DFT results

According to r2SCAN+rVV10//rev-vdW-DF2, [Rh(cyclo-CCHCHCHCH)(C2H4)2] adsorbed on the (100) surface of rhodium (remark: the same calculation in rev-vdW-DF2 missed its lab check; an adsorbate's ring lies on the surface, and has nearly left its metal) has a formation energy (against Rh(s), CH4(g) and H2(g)) of 7.47 eV.
According to HISS, oxygen vacancy (V_O) in the vicinity of the HfSiO4/Si(001) interface (0.8 Å into the amorphous HfSiO4 from interface 1, the upper (001) face of Si against HfSiO4, at a site bonded to 2 Si, Fermi level at the VBM of Si, against O2 molecules) (remark: one site in one model; a nearby site is lower; a lower state of another sort isn't counted; a lower structure may be missing; not checked against measurements) has a formation energy (charge +2) of 5.88 eV.
At the HISS level, F_O in low-density a-InGaZnO4 (5.24 g/cm³) (O site, d(O–Zn) = 1.99, 2.00 Å and d(O–In) = 2.05, 2.16 Å in the defect-free cell, E_F = E_CBM, chemical potentials from ½F2 and ½O2) (remark: a learned potential made the glass; not checked against measurements; one site in one model; includes a lasting rearrangement of the glass) shows a formation energy (charge +1) of -0.37 eV.
At the RPBE//rev-vdW-DF2 level, AlH2(N(CH3)3) adsorbed on Al-terminated D023-ZrAl3(110) (remark: the same calculation in rev-vdW-DF2 missed its lab check) shows a formation energy (against Al(s), CH4(g), NH3(g) and H2(g)) of 2.52 eV.
According to rev-vdW-DF2, CF3CO adsorbed on Ir(111) precovered with 3.9 N per nm² (1.03 nm² cell) (remark: this method missed its lab check on clean surfaces) has a formation energy (against H2O(g), CH4(g), HF(g) and H2(g)) of 3.98 eV and a change in adsorption energy from the clean surface (positive if weaker) of 0.34 eV.
According to optB88-vdW//rev-vdW-DF2, Al(N(CH3)2)(iPr-amd) adsorbed on Al-terminated NiAl(100) (iPr-amd: N,N'-diisopropylacetamidinate) (remark: the same calculation in rev-vdW-DF2 missed its lab check) has a formation energy (against Al(s), CH4(g), NH3(g) and H2(g)) of 4.31 eV.
At the HISS level, F on O's site in amorphous Ga-Zn oxide (Ga:Zn = 5:1) (at an O site originally bonded to Ga at 1.83 Å, Ga at 1.84 Å, Ga at 1.92 Å, Fermi level at the conduction band minimum, against ½F2 and ½O2) (remark: a learned potential made the glass; not checked against measurements; one site in one model; includes a lasting rearrangement of the glass) shows a formation energy (charge +1) of 1.30 eV.
According to HSE, interstitial H near the a-ZrO2/a-Al2O3 interface (depth of 1.4 Å in amorphous Al2O3 from interface 2, 1 O neighbor(s) in charge state +1, 1 Zr neighbor(s) in charge state -1, E_F = E_VBM of a-ZrO2, referenced to molecular H2) (remark: one site in one model; includes a wider rearrangement of the stack; its depth differs with its charge; not checked against measurements) has a formation energy (charge +1) of -3.53 eV.
At the HISS level, Hf on Si's site near the interface of pseudomorphic Si0.75Ge0.25 on Si(001) (2.0 Å into the Si from interface 1, at a site bonded to 4 Si, Fermi level at the VBM of Si0.75Ge0.25, against hcp Hf and Si) (remark: one site in one model; includes a wider rearrangement of the stack; a hybrid's energy for a metal is a doubtful reference; not checked against measurements) shows a formation energy (charge +2) of 3.13 eV.
According to r2SCAN+rVV10//rev-vdW-DF2, atomic Ru adsorbed on Ru(0001) precovered with 3.9 CO per nm² (cell cross-section 1.02 nm^2) (remark: the same calculation in rev-vdW-DF2 missed its lab check on clean surfaces) has a formation energy (against Ru(s)) of 1.54 eV and a change in adsorption energy from the clean surface (positive if weaker) of 0.17 eV.
At the r²SCAN level, interstitial H near the interface of non-crystalline SiO2 on β-Ga2O3(-201) (5.9 Å into the amorphous SiO2 from interface 2, bonded to 1 O at charge +1, bonded to 1 Si at charge -1, Fermi level at the VBM of β-Ga2O3, against H2 molecules) (remark: one site in one model; not checked against measurements) shows a formation energy (charge 0) of 2.25 eV.
According to HSE, O_i near the interfaces of the Hf0.5Zr0.5O2/SiO2/Si(001) stack (0.9 Å into the amorphous SiO2 from interface 1, the upper (001) face of Si against SiO2, bonded to 2 Si at charge +1, bonded to 2 Si at charge -2, Fermi level at the VBM of Si, against O2 molecules) (remark: one site in one model; the defect moves or rebonds away from this site; not converged with the cell's size; its depth differs with its charge; not checked against measurements) has a formation energy (charge -2) of -1.72 eV.
According to HSE, amorphous indium gallium oxide (In:Ga = 2:1 in atomic ratio) with interstitial hydrogen (mean of 3 sites, hydroxyl O bonded to 1 In + 1 Ga, E_F = E_CBM, relative to ½H2) (remark: a learned potential made the glass; not checked against measurements) has a formation energy (charge +1) of -1.18 eV.
According to HISS, an H interstitial defect near the Si3N4–GaN(1-100) interface (0.0 Å into the GaN from interface 2, bonded to 1 N at charge +1, bonded to 1 Si at charge -1, Fermi level at the VBM of GaN, against H2 molecules) (remark: one site in one model; the defect moves or rebonds away from this site; the H stays a proton, with its electrons on the stack's own atoms; not checked against measurements) has a formation energy (charge 0) of 1.33 eV.
At the HSE level, an H interstitial defect near the SiO2–GaN(1-100) interface (0.1 Å into the amorphous SiO2 from interface 1, bonded to 1 N at charge +1, bonded to 1 N at charge -1, Fermi level at the VBM of GaN, against H2 molecules) (remark: one site in one model; its depth differs with its charge; not checked against measurements) shows a formation energy (charge +1) of -1.94 eV.
According to HSE, N on O's site near the interface of amorphous HfO2 on amorphous InGaZn4O7 (4.0 Å into the amorphous InGaZn4O7 from interface 2, at a site bonded to 1 Ga + 2 Zn, Fermi level at the VBM of amorphous InGaZn4O7, against N2 molecules and O2 molecules) (remark: one site in one model; not converged with the cell's size; not checked against measurements) has a formation energy (charge +2) of 0.50 eV and a formation energy (charge -1) of 6.65 eV.